First-principles data

Task: estimate the DFT (LDA) result for RuS₂ (No. 164).
Answer: magnetic moment per atom 0.00 μB/atom

Task: estimate the DFT-r2SCAN result for PbZnSSe (No. 25) (remark: doubtful).
Answer: me* 0.44 m_e